aluminum orthophosphate (AlPO₄) (Fddd) was studied in r2SCAN, where its magnetic moment equals 0.00 μB per atom.

W₃S₇ (P1) was studied in r²SCAN+rVV10, where its magnetic moment equals 0.00 μB per atom.

La₃Th₄Ga₃ (P1̄) was studied in r2SCAN, where its magnetic moment equals 0.01 μB per atom.

Within HSE06, Tl₂TiO₅ (Pnma) is found to have a magnetic moment of 0.00 μB per atom.

Within r²SCAN+U, ferrosoferric oxide (Fe₃O₄) (P2₁/m) is found to have a magnetic moment of 0.00 μB per atom. When Fe3O4 (magnetite) is measured, the saturation moment per atom is 0.586 μB (extrapolated to 0 K).

PbCu2O3 (C2/c) was studied in r²SCAN+U, where its magnetic moment equals 0.00 μB per atom.

CrIr (Pmma) was studied in r2SCAN, where its magnetic moment equals 0.00 μB per atom.

Within r2SCAN, ScTa₆Ge (Pmmm) is found to have a magnetic moment of 0.00 μB per atom.

Within r²SCAN+rVV10, W₂S₅ (R3m) is found to have a magnetic moment of 0.00 μB per atom.

Within r2SCAN, W₃SiN₆ (P31m) is found to have a magnetic moment of 0.00 μB per atom.

Within r²SCAN+rVV10, TcCCl₇ (P1̄) is found to have a magnetic moment of 0.22 μB per atom.

Zn₂Be₂Se₃S (C2) was studied in r2SCAN, where its magnetic moment equals 0.00 μB per atom.